Calculated properties

formula, system, theory, remark, optical effective mass of holes m*_opt [m₀], unscreened free-carrier plasma energy [eV]
heavily doped SiGe (F-43m) with 3.12% substitution of Si by In ([In] = 7.3×10²⁰ cm⁻³), "ordered alloy phase, periodic dopants in the neutral charge state, undoped r2SCAN lattice vectors, spin-orbit effects omitted", HSE06 on r2SCAN geometries, this method missed its lab check, 0.329, 1.75
heavily In-doped Si3Ge (P-4m2) with 1.04% substitution on the Si sublattice (3.8×10²⁰ cm⁻³), "ordered alloy, periodic array of neutral dopants, site beside 2 Si and 2 Ge, at the undoped r2SCAN lattice, site symmetry mm2, no spin-orbit coupling", r2SCAN, "the same calculation in HSE06 missed its lab check; another form is close in energy, and other methods may prefer it", 0.353, 1.21
W-site-doped 2H-WS2 (P63/mmc) with an atomic ratio Ta/(W + Ta) of 2% (3.7×10²⁰ cm⁻³), "non-SOC calculation, bulk layered phase, ordered array of charge-neutral dopants, undoped lattice constants from r2SCAN+rVV10", LAK on r2SCAN+rVV10 geometries, the same calculation in HSE06 missed its lab check, 0.705, 0.848
S-site-doped 2H-WS2 (P63/mmc) with an atomic ratio P/(S + P) of 1.56% (5.7×10²⁰ cm⁻³), "non-SOC calculation, bulk layered phase, ordered array of charge-neutral dopants, undoped lattice constants from r2SCAN+rVV10", LAK on r2SCAN+rVV10 geometries, the same calculation in HSE06 missed its lab check, 0.778, 1.01